Simulation summary

Compound; Space group; System; Method; a-axis length [Å]; Lattice parameter b [Å]; Unit-cell edge length c [Å]; Mass density [g/cc]; Average nearest-neighbor distance ⟨d_NN⟩ [Å]; Minimum first-shell distance around Si [Å]
Mg2GeSiN4; Pc, no. 7; +2% uniaxial strain along [100]; DFT (LDA); 5.149; 6.459; 5.334; 3.845; 1.852; 1.745